Relaxed structures from a DFT study of Cl on S's site at the S core of the 30° Shockley partial in ZnS (F-43m)

They can include metastable forms and reference structures, such as a clean host or a free molecule. Learned potentials proposed many of the starting structures, and made any amorphous part.

The defect in the dipole's cell (ClS287Zn288, charge +1), relaxed in r2SCAN:
576
Lattice="20.4859 -18.6917 0.9476 19.2474 18.6917 -1.1336 0 0 15.2456" pbc="T T T"
Zn 12.668 9.677 -0.46
Zn 25.899 9.765 -0.525
S 12.691 12.035 -0.46
S 25.899 12.078 -0.482
S 21.555 5.835 -0.361
Zn 17.11 6.583 -0.363
Zn 23.732 6.64 -0.421
S 17.101 8.923 -0.397
S 23.715 8.96 -0.438
Zn 19.301 9.71 -0.392
S 19.316 12.045 -0.372
Zn 14.91 12.796 -0.387
Zn 21.517 12.845 -0.399
Zn 21.614 3.509 -0.276
S 21.554 15.175 -0.331
Zn 17.178 15.934 -0.299
S 24.025 -0.401 -0.075
Zn 13.019 0.358 -0.051
Zn 19.615 0.391 -0.09
Zn 26.152 0.443 -0.104
S 15.415 -3.53 0.139
Zn 17.593 -2.723 0.079
Zn 24.203 -2.74 0.114
S 28.75 -3.445 0.22
Zn 10.946 -2.686 0.21
Zn 28.739 -5.833 0.307
S 13.279 -6.653 0.35
Zn 8.849 -5.847 0.545
Zn 30.99 -2.78 0.541
S 35.441 -3.547 0.629
S 8.858 -3.543 0.667
Zn 4.512 -2.704 0.756
S 31.178 -0.4 0.811
S 37.771 -0.415 0.76
Zn 35.604 0.38 0.805
S 4.583 -0.372 0.851
Zn 9.076 0.348 0.903
Zn 2.418 0.412 0.915
S 35.746 2.709 0.986
Zn 4.83 3.521 1.09
Zn 31.469 3.603 1.116
S 9.316 2.691 1.205
S 31.447 5.9 1.187
Zn 7.119 6.598 1.246
Zn 29.253 0.63 1.318
S 29.254 2.875 1.35
S 11.56 5.76 1.412
Zn 27.021 6.693 1.359
S 27.014 9 1.373
Zn 24.808 12.874 1.436
Zn 11.57 3.378 1.454
S 24.855 5.862 1.482
Zn 13.765 6.546 1.494
Zn 20.431 6.609 1.542
S 13.776 8.903 1.453
S 20.413 8.94 1.513
Zn 15.983 9.681 1.506
Zn 22.605 9.739 1.473
S 16.007 12.027 1.519
S 22.614 12.065 1.499
Zn 18.216 12.815 1.536
S 16.118 2.708 1.606
S 22.736 2.72 1.638
Zn 18.305 3.489 1.634
Zn 24.886 3.547 1.559
S 18.241 5.822 1.551
S 18.26 15.154 1.601
Zn 20.471 15.961 1.581
S 20.734 -0.399 1.83
S 27.324 -0.383 1.83
Zn 16.326 0.386 1.818
Zn 22.897 0.397 1.814
S 14.166 -0.405 1.884
S 23.083 -15.944 2.025
S 18.69 -3.507 2.003
S 25.359 -3.488 2.039
Zn 14.443 -2.669 2.04
Zn 20.877 -2.729 1.985
Zn 18.709 -15.177 2.06
S 18.766 -12.845 2.129
S 25.375 -12.826 2.114
Zn 20.975 -12.056 2.1
S 20.991 -9.718 2.12
Zn 23.198 -8.945 2.124
S 16.567 -6.623 2.149
S 23.189 -6.601 2.089
Zn 18.761 -5.836 2.088
Zn 25.394 -5.844 2.127
Zn 27.567 -2.753 2.088
Zn 14.413 -12.044 2.215
S 27.623 -9.733 2.19
Zn 16.595 -8.948 2.168
S 29.85 -6.611 2.231
Cl 12.196 -3.616 2.196
S 14.395 -9.73 2.255
Zn 29.838 -8.984 2.281
Zn 12.169 -6.022 2.269
Zn 9.966 -8.932 2.4
Zn 32.075 -5.887 2.389
S 32.111 -3.523 2.449
S 9.951 -6.609 2.455
Zn 34.352 -2.775 2.537
S 5.593 -3.5 2.645
Zn 7.797 -2.668 2.59
S 7.827 -0.367 2.723
S 34.482 -0.426 2.7
Zn 32.353 0.426 2.739
Zn 38.877 0.391 2.674
S 1.316 -0.393 2.814
Zn 5.685 0.42 2.764
Zn 34.698 3.52 2.901
S 32.482 2.737 3.005
S 5.926 2.752 2.999
Zn 8.191 3.455 3.097
Zn 30.349 6.68 3.107
S 8.218 5.817 3.16
Zn 28.117 3.643 3.268
S 28.142 5.93 3.253
Zn 10.446 6.547 3.3
S 10.455 8.917 3.253
Zn 25.898 9.766 3.291
S 25.898 12.079 3.331
S 12.759 2.654 3.404
S 14.906 5.798 3.411
Zn 17.106 6.578 3.449
Zn 23.731 6.639 3.391
S 17.098 8.919 3.414
S 23.713 8.959 3.373
Zn 12.668 9.676 3.351
Zn 19.298 9.707 3.42
S 12.691 12.035 3.351
S 19.314 12.043 3.438
Zn 14.909 12.796 3.424
Zn 21.514 12.844 3.412
S 26.007 2.748 3.469
Zn 14.95 3.453 3.491
Zn 21.612 3.508 3.535
S 21.553 5.834 3.45
S 21.55 15.174 3.476
Zn 17.178 15.934 3.513
S 19.439 2.714 3.554
S 10.933 -0.576 3.678
S 17.445 -0.402 3.738
S 24.024 -0.401 3.737
Zn 19.613 0.388 3.721
Zn 26.152 0.442 3.707
Zn 12.991 0.329 3.802
Zn 21.997 -15.168 3.935
S 22.009 -3.502 3.901
Zn 17.573 -2.725 3.904
Zn 24.202 -2.74 3.925
S 19.781 -15.965 3.96
S 22.064 -12.83 4.003
Zn 17.687 -12.058 4.042
Zn 24.281 -12.056 4.02
S 24.305 -9.709 4.034
Zn 19.89 -8.946 4.026
S 19.868 -6.612 3.997
S 26.527 -6.593 4.044
Zn 22.066 -5.84 3.988
S 15.383 -3.521 3.977
S 28.751 -3.445 4.031
S 15.481 -12.85 4.11
S 17.688 -9.729 4.069
Zn 26.521 -8.955 4.088
Zn 15.466 -5.845 4.055
Zn 28.739 -5.833 4.119
Zn 13.294 -8.966 4.173
S 13.275 -6.644 4.183
S 11.081 -9.704 4.289
Zn 8.851 -5.839 4.4
S 35.441 -3.548 4.44
Zn 30.99 -2.78 4.353
S 8.79 -3.534 4.506
Zn 4.508 -2.704 4.559
S 31.178 -0.401 4.622
S 37.771 -0.415 4.572
Zn 35.605 0.38 4.616
Zn 10.841 -2.516 4.7
S 4.581 -0.374 4.664
Zn 9.098 0.344 4.703
Zn 2.417 0.411 4.728
S 35.746 2.71 4.796
Zn 4.829 3.522 4.905
Zn 31.469 3.603 4.927
S 9.322 2.68 5.013
S 31.447 5.899 4.997
Zn 29.253 0.629 5.128
Zn 7.12 6.596 5.061
S 29.253 2.874 5.161
S 11.56 5.757 5.223
Zn 27.018 6.687 5.171
S 27.009 8.991 5.184
Zn 11.574 3.376 5.268
S 24.851 5.858 5.293
Zn 13.765 6.544 5.306
S 13.775 8.901 5.264
S 20.41 8.937 5.324
Zn 15.982 9.679 5.317
Zn 22.601 9.735 5.285
S 16.007 12.026 5.33
S 22.606 12.06 5.311
Zn 18.215 12.814 5.348
Zn 24.801 12.865 5.251
S 16.116 2.706 5.417
S 22.735 2.718 5.449
Zn 18.301 3.487 5.446
Zn 24.884 3.544 5.37
S 18.239 5.82 5.362
Zn 20.429 6.607 5.354
S 18.26 15.153 5.412
Zn 20.472 15.96 5.393
S 20.732 -0.4 5.641
S 27.324 -0.384 5.641
Zn 16.321 0.381 5.631
Zn 22.896 0.395 5.626
S 14.169 -0.411 5.697
S 23.083 -15.945 5.837
S 18.688 -3.508 5.813
S 25.358 -3.489 5.849
Zn 20.875 -2.73 5.794
Zn 18.709 -15.177 5.872
S 18.765 -12.845 5.941
S 25.374 -12.826 5.927
Zn 20.975 -12.055 5.912
S 20.99 -9.718 5.931
Zn 23.197 -8.945 5.936
S 23.189 -6.601 5.901
Zn 18.755 -5.837 5.901
Zn 25.394 -5.844 5.939
Zn 27.566 -2.754 5.899
Zn 14.283 -2.714 5.895
Zn 14.413 -12.045 6.026
S 27.623 -9.735 6.002
Zn 16.593 -8.943 5.979
S 16.561 -6.619 5.96
S 29.85 -6.612 6.042
S 14.396 -9.733 6.066
Zn 29.838 -8.985 6.093
Zn 12.144 -5.906 6.104
Zn 9.965 -8.946 6.214
Zn 32.075 -5.888 6.2
S 12.163 -3.612 6.151
S 9.947 -6.639 6.273
S 32.111 -3.523 6.261
Zn 34.353 -2.776 6.348
Zn 7.731 -2.685 6.437
S 5.548 -3.509 6.467
S 7.836 -0.378 6.529
S 34.482 -0.426 6.511
Zn 38.878 0.39 6.486
S 1.317 -0.394 6.626
Zn 5.699 0.416 6.575
Zn 32.353 0.426 6.55
Zn 34.698 3.52 6.712
S 5.928 2.75 6.809
S 32.481 2.736 6.816
Zn 8.197 3.44 6.914
Zn 30.348 6.674 6.92
S 8.221 5.807 6.971
Zn 28.117 3.639 7.08
S 28.141 5.926 7.064
Zn 10.446 6.544 7.112
S 10.455 8.915 7.064
Zn 25.896 9.761 7.102
S 25.891 12.072 7.143
S 12.759 2.657 7.217
S 14.907 5.798 7.223
Zn 23.73 6.637 7.202
S 17.098 8.918 7.226
S 23.711 8.956 7.184
Zn 12.668 9.675 7.163
Zn 19.297 9.706 7.231
S 12.691 12.034 7.163
Zn 14.909 12.795 7.236
Zn 21.512 12.842 7.225
S 26.006 2.746 7.28
Zn 14.949 3.451 7.303
Zn 21.612 3.507 7.347
S 21.552 5.833 7.261
Zn 17.105 6.578 7.261
S 19.311 12.041 7.25
S 21.54 15.172 7.294
Zn 17.179 15.933 7.325
S 19.439 2.714 7.364
S 10.933 -0.584 7.507
S 17.446 -0.401 7.549
S 24.024 -0.402 7.547
Zn 19.611 0.389 7.533
Zn 26.152 0.441 7.518
Zn 12.984 0.326 7.6
Zn 21.997 -15.168 7.747
S 22.008 -3.502 7.711
Zn 17.573 -2.724 7.716
Zn 24.201 -2.741 7.736
S 19.78 -15.966 7.771
S 22.063 -12.83 7.814
Zn 24.28 -12.056 7.832
S 24.305 -9.709 7.845
Zn 19.888 -8.945 7.838
S 19.866 -6.611 7.808
Zn 22.064 -5.84 7.799
S 15.403 -3.52 7.792
S 28.751 -3.445 7.842
S 15.48 -12.851 7.921
Zn 17.686 -12.056 7.853
S 17.686 -9.728 7.879
Zn 26.521 -8.955 7.899
S 26.527 -6.594 7.855
Zn 15.449 -5.838 7.871
Zn 28.739 -5.833 7.93
Zn 13.291 -8.967 7.984
S 13.273 -6.662 7.989
S 11.081 -9.714 8.102
Zn 11.032 -2.748 8.11
Zn 8.842 -5.84 8.198
Zn 30.991 -2.78 8.164
S 8.831 -3.543 8.287
S 35.441 -3.548 8.252
Zn 4.494 -2.704 8.389
S 31.178 -0.401 8.433
S 37.771 -0.416 8.383
Zn 35.605 0.379 8.428
S 4.583 -0.373 8.475
Zn 9.118 0.31 8.541
Zn 2.419 0.412 8.539
S 35.746 2.709 8.608
Zn 4.831 3.519 8.715
Zn 31.469 3.6 8.739
S 9.326 2.667 8.828
S 31.447 5.895 8.809
Zn 29.253 0.627 8.941
Zn 7.121 6.593 8.87
S 29.253 2.872 8.973
S 11.56 5.758 9.034
Zn 27.018 6.687 8.981
S 27.011 8.99 8.995
Zn 11.571 3.376 9.079
S 24.852 5.858 9.105
Zn 13.765 6.544 9.116
S 13.775 8.902 9.076
S 20.411 8.938 9.136
Zn 15.982 9.68 9.128
Zn 22.602 9.736 9.096
S 16.006 12.026 9.142
S 22.607 12.061 9.122
Zn 24.803 12.869 9.06
S 16.118 2.706 9.228
Zn 24.885 3.543 9.181
S 18.24 5.821 9.173
Zn 20.429 6.607 9.165
Zn 18.215 12.814 9.16
S 18.258 15.152 9.226
Zn 20.468 15.96 9.21
S 22.735 2.718 9.26
Zn 18.302 3.487 9.257
Zn 16.315 0.377 9.439
Zn 22.897 0.396 9.437
S 14.166 -0.415 9.504
S 20.734 -0.399 9.451
S 27.323 -0.385 9.452
S 23.083 -15.945 9.648
S 18.695 -3.508 9.625
Zn 20.878 -2.729 9.606
Zn 18.708 -15.177 9.683
S 25.375 -12.828 9.738
Zn 20.974 -12.056 9.723
S 20.99 -9.719 9.742
Zn 23.197 -8.945 9.747
S 23.188 -6.601 9.711
Zn 18.752 -5.836 9.711
Zn 25.394 -5.845 9.75
S 25.358 -3.489 9.66
Zn 27.567 -2.754 9.71
Zn 14.276 -2.727 9.693
S 18.765 -12.845 9.752
Zn 14.413 -12.048 9.838
S 27.623 -9.737 9.812
Zn 16.591 -8.943 9.79
S 16.562 -6.621 9.771
S 14.396 -9.738 9.878
Zn 29.838 -8.986 9.904
S 29.85 -6.613 9.853
Zn 12.161 -5.891 9.903
S 12.149 -3.603 9.927
Zn 9.967 -8.94 10.021
Zn 32.075 -5.888 10.011
S 9.955 -6.636 10.075
S 32.111 -3.523 10.072
Zn 34.352 -2.776 10.16
Zn 7.783 -2.692 10.213
S 5.576 -3.506 10.272
S 34.482 -0.426 10.322
Zn 38.879 0.391 10.297
S 1.317 -0.393 10.438
S 7.837 -0.385 10.352
Zn 5.702 0.411 10.384
Zn 32.353 0.425 10.362
Zn 34.698 3.518 10.524
S 5.93 2.747 10.62
S 32.481 2.735 10.629
Zn 8.198 3.44 10.719
Zn 30.348 6.674 10.73
S 8.221 5.808 10.781
Zn 28.117 3.639 10.891
S 28.141 5.926 10.876
Zn 10.446 6.546 10.922
S 10.455 8.917 10.875
Zn 25.898 9.763 10.91
S 12.765 2.668 11.027
S 14.909 5.803 11.034
Zn 23.731 6.638 11.013
S 17.1 8.921 11.038
S 23.713 8.957 10.995
Zn 12.668 9.676 10.974
Zn 19.299 9.708 11.043
S 12.691 12.035 10.974
S 25.895 12.073 10.952
Zn 14.909 12.796 11.048
Zn 21.515 12.844 11.035
S 26.007 2.746 11.092
Zn 14.954 3.457 11.111
S 21.553 5.834 11.073
Zn 17.108 6.581 11.072
S 19.314 12.044 11.062
S 21.552 15.174 11.104
Zn 17.177 15.934 11.138
S 19.441 2.715 11.175
Zn 21.613 3.508 11.157
S 10.938 -0.547 11.339
Zn 19.613 0.389 11.342
Zn 26.152 0.441 11.33
S 17.449 -0.4 11.358
S 24.025 -0.402 11.359
Zn 12.992 0.338 11.4
S 22.012 -3.502 11.522
Zn 17.574 -2.724 11.522
Zn 24.204 -2.74 11.547
S 19.78 -15.966 11.582
Zn 21.997 -15.168 11.558
S 22.064 -12.83 11.625
Zn 24.281 -12.056 11.642
Zn 19.888 -8.946 11.648
S 19.868 -6.613 11.618
Zn 22.065 -5.84 11.61
S 15.404 -3.521 11.599
S 15.481 -12.853 11.734
Zn 17.686 -12.058 11.664
S 17.687 -9.73 11.69
S 24.305 -9.709 11.656
Zn 26.521 -8.955 11.709
S 26.526 -6.593 11.666
Zn 15.45 -5.838 11.678
Zn 28.739 -5.833 11.742
S 28.75 -3.445 11.654
Zn 13.291 -8.968 11.791
S 13.275 -6.662 11.8
Zn 11.031 -2.734 11.83
S 11.081 -9.714 11.912
Zn 8.848 -5.84 11.991
Zn 30.99 -2.78 11.975
S 8.842 -3.543 12.094
S 35.44 -3.548 12.064
Zn 4.512 -2.706 12.19
S 31.178 -0.401 12.245
S 37.771 -0.415 12.195
Zn 35.604 0.379 12.239
S 4.585 -0.374 12.286
Zn 9.119 0.324 12.358
Zn 2.421 0.411 12.35
S 35.746 2.709 12.42
Zn 4.832 3.519 12.524
S 9.323 2.678 12.642
Zn 31.468 3.602 12.551
S 31.446 5.898 12.622
Zn 7.12 6.596 12.678
Zn 29.253 0.629 12.753
S 29.253 2.874 12.785
S 11.561 5.762 12.846
Zn 27.019 6.688 12.792
S 27.012 8.993 12.806
Zn 11.571 3.38 12.886
S 24.852 5.859 12.916
Zn 13.766 6.547 12.927
S 13.776 8.904 12.887
S 20.413 8.94 12.947
Zn 15.983 9.681 12.94
Zn 22.604 9.738 12.906
S 22.611 12.063 12.934
Zn 24.806 12.867 12.867
S 16.122 2.709 13.039
Zn 24.885 3.545 12.993
S 18.242 5.824 12.984
Zn 20.432 6.609 12.976
S 16.008 12.028 12.954
Zn 18.217 12.815 12.971
S 18.262 15.154 13.036
Zn 20.474 15.96 13.018
S 22.736 2.719 13.072
Zn 18.306 3.491 13.067
Zn 16.328 0.383 13.248
Zn 22.897 0.397 13.248
S 14.177 -0.407 13.311
S 20.734 -0.398 13.263
S 27.324 -0.384 13.264
S 18.701 -3.509 13.431
Zn 20.884 -2.728 13.416
S 23.084 -15.945 13.459
Zn 18.709 -15.177 13.495
S 25.375 -12.828 13.548
Zn 20.974 -12.056 13.534
S 23.189 -6.601 13.523
Zn 18.757 -5.838 13.521
S 25.359 -3.488 13.473
Zn 27.567 -2.754 13.522
Zn 14.281 -2.713 13.484
S 18.765 -12.845 13.563
Zn 14.413 -12.049 13.649
S 20.99 -9.718 13.553
S 27.623 -9.734 13.623
Zn 16.595 -8.947 13.6
Zn 23.197 -8.945 13.558
S 16.566 -6.624 13.579
Zn 25.394 -5.844 13.561
S 14.398 -9.737 13.688
Zn 29.838 -8.985 13.715
S 29.85 -6.612 13.665
Zn 12.153 -5.89 13.696
S 12.149 -3.595 13.693
Zn 9.968 -8.942 13.828
Zn 32.075 -5.888 13.823
S 9.954 -6.635 13.881
S 32.111 -3.523 13.884
Zn 34.351 -2.775 13.971
Zn 7.782 -2.696 14.014
S 5.583 -3.507 14.084
S 34.481 -0.426 14.134
Zn 38.878 0.391 14.108
S 1.317 -0.393 14.248
S 7.835 -0.387 14.162
Zn 5.698 0.414 14.196
Zn 32.353 0.426 14.173
Zn 34.698 3.52 14.336
S 5.929 2.748 14.431
S 32.482 2.736 14.44
Zn 8.194 3.454 14.527
Zn 30.348 6.68 14.543
S 8.219 5.817 14.593
Zn 28.117 3.643 14.703
S 28.142 5.93 14.687
Zn 10.446 6.547 14.734
S 10.456 8.918 14.687
S 12.769 2.68 14.838
S 14.911 5.808 14.845
S 26.007 2.748 14.904
Zn 14.96 3.465 14.921
S 19.441 2.716 14.988
S 10.948 -0.491 15.189
S 17.448 -0.4 15.173
S 22.01 -3.501 15.336
S 19.781 -15.966 15.394
Zn 21.997 -15.168 15.368
S 22.064 -12.83 15.437
S 19.869 -6.612 15.43
Zn 22.066 -5.84 15.422
S 15.481 -12.85 15.546
Zn 17.687 -12.058 15.476
Zn 24.281 -12.056 15.453
S 17.688 -9.73 15.502
S 24.305 -9.709 15.467
Zn 26.521 -8.955 15.52
Zn 19.89 -8.946 15.46
S 26.527 -6.593 15.478
Zn 15.47 -5.851 15.489
Zn 13.294 -8.972 15.598
S 11.08 -9.704 15.726
